Q: What does RPBE on rescaled rev-vdW-DF2 geometries give for one oxygen atom incorporated on the molybdenum sublattice of tetragonal MoSi₂ at 3.1 Å below the silicon-terminated (112) face (optimized geometry has O off its nominal site) (remark: the same calculation in rev-vdW-DF2 missed its lab check on pure metals)?
A: The formation energy of substitutional O on the Mo site relative to H₂O(g) − H₂(g) and Mo(s) is 3.39 eV and the ΔE_seg (this site minus the equivalent site at 5.0 Å depth) is -0.79 eV.

Task: estimate the BEEF-vdW on rescaled rev-vdW-DF2 geometries result for the NiSi(111) slab with one W atom substituted at the Ni site 1.7 Å below its Ni/Si-terminated surface (lattice parameters b < a < c) (remark: the same calculation in rev-vdW-DF2 missed its lab check on pure metals).
Answer: E_sub (W from W(s), Ni to FM Ni(s)) 1.75 eV and ΔE_seg (this site minus the equivalent site at 4.0 Å depth) -0.05 eV

Q: What does BEEF-vdW on rescaled rev-vdW-DF2 geometries give for Ti-doped Rh(110) (one substitutional dopant, site 1.2 Å below the surface) (remark: the same calculation in rev-vdW-DF2 missed its lab check on pure metals)?
A: The E_f(Ti_Rh) with respect to solid Ti and Rh is -2.59 eV and the ΔE_seg (this site minus the equivalent site at 5.2 Å depth) is -0.13 eV.

Task: estimate the r2SCAN+rVV10 on rescaled rev-vdW-DF2 geometries result for Ti-doped stepped Ru(101̄5) (one dopant atom on the Ru site 2.3 Å below the surface) (remark: the same calculation in rev-vdW-DF2 missed its lab check on pure metals).
Answer: E_f(Ti_Ru) with respect to solid Ti and Ru -1.71 eV and ΔE_seg (this site minus the equivalent site at 3.9 Å depth) -0.42 eV

Q: What does BEEF-vdW on rescaled rev-vdW-DF2 geometries give for substitutional Al on the Si site 2.8 Å below the Si/Ti-terminated C54-TiSi₂(131) surface (c > b > a cell setting) (remark: the same calculation in rev-vdW-DF2 missed its lab check on pure metals)?
A: The E_f(Al_Si) with respect to solid Al and Si is 0.39 eV and the ΔE_seg (this site minus the equivalent site at 4.6 Å depth) is 0.00 eV.

Task: estimate the BEEF-vdW on rescaled rev-vdW-DF2 geometries result for Br-doped Mo(110) (one substitutional dopant, site 2.1 Å below the surface) (remark: the same calculation in rev-vdW-DF2 missed its lab check on pure metals).
Answer: substitution energy of Br for Mo (Br referenced to gas-phase HBr minus ½ H₂, Mo to solid Mo) 3.99 eV and ΔE_seg (this site minus the equivalent site at 4.4 Å depth) 0.24 eV